Calculated properties

RbPb2I4Br (I4/mcm)
functional: hybrid DFT (HSE06)
calculated VBM–CBM gap: 3.08 eV

Cu3Ta4O12 (R3c)
functional: DFT (r2SCAN)
remark: the magnetic order is undecided
maximum local moment m_max: 0.27 μB
μ0M: 0.05 T
magnitude of the spin polarization at the Fermi level: 100 %
energy advantage of parallel spin alignment over the best alternative arrangement: 2 meV per magnetic atom

Cu7Si6O18 (R3)
functional: DFT (r2SCAN)
volume per atom: 15.3 Å3/atom

Hf16Ta4TlC16Sb8 (C2/m)
functional: r²SCAN+rVV10
net magnetization: 0.00 μ_B/atom